Calculated properties

MoOCl$_{4}$ adsorbed on non-crystalline SiO$_{2}$ after drying, with strained, exposed Si atoms and 1.4 free OH per square nanometre, coverage 0.69 per nm², intact by rev-vdW-DF2//r2SCAN+rVV10 (remark: the same calculation in r2SCAN+rVV10 missed its lab check; one small patch, and a learned potential made the glass; the surface is metastable, as it has a lower form; at best metastable, as a reacted form is lower in r2SCAN+rVV10) => adsorption energy, defined as E(adsorbate/surface) − E(surface) − E(free adsorbate) -0.71 eV
gaseous TiO, name: titanium monoxide by r2SCAN-D4//ωB97X-D3(BJ) (remark: not checked against measurements) => first vertical ionization energy 7.03 eV, vertical EA 0.90 eV, AEA 0.93 eV, vertical electron detachment energy of the anion 0.94 eV
low-density amorphous structure of InGaZnO$_{4}$ at 5.53 grams per cubic centimetre, Ga atom (neighbours O at 1.83, 1.87, 1.88 and 2.34 Å; H at 1.69 Å; nearest metal Ga at 2.93 Å; 1.69 Å from the defect) at an O vacancy holding one H (charge +1; as H on metal; the missing O was bonded to 1 In, 1 Ga and 2 Zn; nearest metals Ga at 1.9 Å, Zn at 2.0 Å, In at 2.3 Å, Zn at 2.6 Å and Ga at 3.5 Å) by DFT-r2SCAN (remark: such values missed their lab check; a learned potential made the glass) => ⁷¹Ga C_Q 20.3 MHz, quadrupole asymmetry parameter η 0.51
dissociation step *Mo(C$_{2}$H$_{5}$)F$_{2}$ → *MoF$_{2}$ + *C$_{2}$H$_{5}$ on the (110) facet of Mo by RPBE//rev-vdW-DF2 => forward barrier E$_{a}$,fwd, referenced to the adsorbed reactant 0.60 eV
structurally amorphous Mo$_{3}$Si, melt-quenched by DFT-PBEsol (remark: not fully relaxed; a learned potential made the glass) => DOS(E$_{F}$) 0.72 states/(eV atom), energy above the Pm-3n crystal 0.354 eV/atom
polar orthorhombic ZrO$_{2}$ (space group 29) with cation-site Al at 6.25% and compensating O vacancies on 1.56% of the O sublattice, (001) film at -1% biaxial strain, one quasi-random Zr30Al2O63 cell, uniform polarization reversal with oxygen crossing the cation planes, through Pbcm by DFT (LDA) (remark: not checked against measurements) => ferroelectric switching energy barrier 120.0 meV per formula unit, energy of the polarization-reversed state with respect to the starting state, for a fixed dopant arrangement 16.6 meV per formula unit, spontaneous polarization P$_{s}$ (half the switched charge along c) 71.9 μC/cm²
unimolecular gas-phase decomposition of the rearranged IrH$_{2}$F$_{2}$ monocation to IrH$_{2}$F + F⁺ by ωB97M-V//ωB97X-D3(BJ) (remark: not checked against measurements) => dissociation energy D_0 12.14 eV
first intermediate in the aqueous cleavage of the Si-O bond of Si(OSiH3)(OH)F-OSiH3 (a cluster model of SiO2) by acid hydrolysis with H3O⁺, 3 further explicit waters, etchant at 1 mol/L, associative path; at this point: adduct by B3LYP-D4/C-PCM => internuclear distance of the scissile Si–O bond to the leaving group 1.642 Å
Al$_{3}$Ni$_{2}$ (P$\bar{3}$m1), V$_{\mathrm{Ni}}$ defect by PBEsol + dilute-defect thermodynamics with r2SCAN vibrations (remark: the same calculation in r2SCAN missed its lab check on diffusion in compounds) => log10 of the equilibrium defect concentration per lattice site at 400 °C in the stoichiometric crystal -5.6, lg c$_{d}$ at thermal equilibrium, 400 °C, +0.2 at.% Al off stoichiometry, c$_{d}$ per lattice site -4.6, lg c$_{d}$ at thermal equilibrium, 400 °C, +0.2 at.% Ni off stoichiometry, c$_{d}$ per lattice site -7.0
(110) face of bare tungsten, ordered monolayer of the alkyne C12H5F17 (R-C≡CH → RCC* + ½ H2, R = 1H,1H,2H,2H-perfluorodecyl), 2.83 molecules per nm², 1 per cell by r2SCAN+rVV10 on rev-vdW-DF2 geometries (remark: this kind of calculation missed its lab check; such changes were mostly too negative) => overlayer-induced change in work function ΔW 0.25 eV
hydroxylated α-Al$_{2}$O$_{3}$(0001) surface with 15.3 bridging OH groups per nm², surface O atom (bonded to H, and to P of the adsorbate; donating an H bond to O; 2.2 Å above the adsorbate-free surface's top heavy atom) beside reacted PF5 (split into F4HOP (with OH from the slab, with no bond to the surface) and F (on Al)), coverage 0.73 per nm² by HSE06 ΔSCF on r2SCAN+rVV10 geometries (remark: its lab check passed, but had no case like this; other products may be lower) => O 1s core-electron binding energy (CEBE) from the adsorbate-free substrate's vacuum level on a scale anchored to one measured line 537.82 eV, O 1s CLS relative to the substrate component 3.67 eV
amorphous ternary oxide containing indium and gallium in a mole ratio of 2 to 1, O atom (bonded to 3 In; 3.98 Å from the defect) at interstitial H (charge +1; as a hydroxyl; nearest metals Ga at 2.5 Å, Ga at 2.6 Å, Ga at 2.6 Å, In at 2.8 Å and In at 2.9 Å) by LAK on r2SCAN geometries (remark: such values missed their lab check; a learned potential made the glass) => ¹⁷O NMR quadrupolar coupling parameter C_Q 3.66 MHz
reaction Ti(CH3)Cl3(g) + 5 Al(CH3)2Cl(g) + 7/2 H2(g) → TiAl(s) + 4 Al(CH3)Cl2(g) + 7 CH4(g) by optB88-vdW//rev-vdW-DF2 (remark: this method missed its lab check, putting depositions too far uphill) => E$_{elec}$(products) − E$_{elec}$(reactants) -4.43 eV, Gibbs free energy of reaction at 200 °C and 1 bar partial pressure of each gas -4.01 eV, Gibbs free energy of reaction at 300 °C and 1 bar partial pressure of each gas -4.04 eV, Gibbs free energy of reaction at 400 °C and 1 bar partial pressure of each gas -4.05 eV
CH$_{3}$C(CH$_{3}$)OH* → CH$_{3}$C(CH$_{2}$)OH* + H* on Cu(111) by rev-vdW-DF2 => d(C–H) at the transition state for the bond being cleaved 1.56 Å, imaginary frequency of the transition state (magnitude, rigid slab) 858 cm-1, net Bader charge of the adsorbate at the transition state 0.13 e, zero-point energy contribution to the forward activation barrier -0.19 eV
initially bare MgO(100), after replacing 0.7 O per nm² by 2 Cl each, reaction O(surface) + Cl2(g) → 2 Cl(surface) + 1/2 O2(g), 1.41 nm² cell by rev-vdW-DF2//r2SCAN+rVV10 (remark: not checked against measurements) => integral reaction energy at this coverage, averaged from zero coverage 0.03 eV
an isolated pair of neutral As and Os atoms, lowest electronic state found, relative to the separate atoms by scalar-relativistic PBE0 (remark: not checked against measurements) => two-body interaction energy at 0.35 Å separation 8604.8 eV, two-body interaction energy at 0.4 Å separation 5871.6 eV, two-body interaction energy at 0.45 Å separation 4139.0 eV, two-body interaction energy at 0.5 Å separation 2968.9 eV, two-body interaction energy at 0.6 Å separation 1550.6 eV, two-body interaction energy at 0.7 Å separation 857.7 eV
Ti(HF)(NH)F$_{3}$* → Ti(NH)F$_{3}$* + HF* on N/Ti-terminated TiN(100) by harmonic transition-state theory on RPBE//rev-vdW-DF2 (remark: freeing the products takes more than this barrier; a reactant or product has no intact minimum) => decadic logarithm of the forward rate coefficient in s⁻¹ at 200 °C 11.8, decadic logarithm of the forward rate coefficient in s⁻¹ at 300 °C 12.0, decadic logarithm of the forward rate coefficient in s⁻¹ at 400 °C 12.2
substitutional nitrogen impurity (N_O) in an amorphous oxide of In and Zn in the atomic ratio 1:1, mean over sites by HISS (remark: a learned potential made the glass; not checked against measurements, and a related check on crystals missed) => energy change on filling the oxygen vacancy from ½N$_{2}$ (charge 0 before and -1 after, Fermi level at the conduction band edge, negative if favourable) 0.39 eV, energy change on filling the oxygen vacancy from ½N$_{2}$ (charge +2 before and -1 after, Fermi level at the conduction band edge, negative if favourable) 0.13 eV
BaZrO$_{3}$ perovskite, (001) film at +2% biaxial strain, space group Fmmm, pseudocubic axes a ≤ b by DFT (LDA) (remark: the same calculation in r2SCAN+rVV10 missed its lab check; its symmetry isn't settled; r2SCAN+rVV10 missed a lab check of how strain shifts anatase's soft mode) => wavenumber of the soft transverse optical phonon polarised along a 102 cm-1, soft-mode frequency (E ∥ b) 87 cm-1, soft-mode frequency ω$_{s}$ in the c direction 105 cm-1, fractional soft-mode contribution to ε$_{ion}$ along a 0.68, proportion of the ionic dielectric response along b arising from the soft phonon 0.78, ratio of the soft-mode dielectric strength to the ionic permittivity along c 0.50
gaseous BClBr, name: bromochloroboron by B2GP-PLYP-D3(BJ)//ωB97X-D3(BJ) (remark: not checked against measurements) => first vertical ionization energy 8.56 eV, vertical EA 0.69 eV, AEA 1.37 eV, vertical electron detachment energy of the anion 2.25 eV
isolated neutral Ti–As atom pair, lowest electronic state found, spin-unrestricted by scalar-relativistic r2SCAN => excess of α over β electrons at an interatomic distance of 0.6 Å 1, excess of α over β electrons at an interatomic distance of 0.7 Å 1, excess of α over β electrons at an interatomic distance of 0.8 Å 1, excess of α over β electrons at an interatomic distance of 0.9 Å 1, excess of α over β electrons at an interatomic distance of 1 Å 3, excess of α over β electrons at an interatomic distance of 1.1 Å 3
β-Ga$_{2}$O$_{3}$ (space group C2/m) doped with 6.3×10²⁰ cm⁻³ Ta substituting for 1.67% of the Ga, periodic array of neutral dopants, site beside 6 O, at the undoped r2SCAN lattice, no spin-orbit coupling by DFT-r2SCAN (remark: not checked against measurements) => total moment μ$_{tot}$ per dopant 0.98 μ_B, spin magnetic moment at the Ta site 0.71 μ_B, magnetic moment on the neighbours of Ta 0.00 μ_B
layered hexagonal (held flat) GaN with Yb on 4.17% of the cation sites, stress-free, one quasi-random Ga46Yb2N48 cell by HSE06 on r2SCAN+rVV10 geometries (remark: this method missed its lab check; 4f levels left out) => calculated energy gap (counting any defect levels) 2.66 eV
c-[C(CHC)CHCHCHCHCH]* + O* → c-[C(CC)CHCHCHCHCH]* + OH* on Ru(10$\bar{1}$5) by RPBE//rev-vdW-DF2 => activation barrier with respect to the separately adsorbed reactants 1.76 eV